Simulation summary

[optB88-vdW] CaMgHg2Zn3S7 (Cm) (remark: doubtful: it includes the strain energy of another functional's geometry): excess enthalpy over a mechanical mixture of Cm Mg2Hg2Zn3S7 and Cm Ca2Hg2Zn3S7 = 3.822 meV/atom